Simulation summary

formula  space group  method  result
FrHg3F7  C2/m  r²SCAN  heat of formation -1.80 eV per atom
AgO6TaW  R3, no. 146  r²SCAN  electron effective mass 0.90 m₀
SrGeN2  Pbca  r²SCAN  average partial charge on strontium by Bader partitioning 1.50 e; average partial charge on germanium by Bader partitioning 1.99 e; average partial charge on nitrogen by Bader partitioning -1.75 e
BiGaO4  Cmmm, no. 65  r²SCAN  calculated electronic band gap 0.00 eV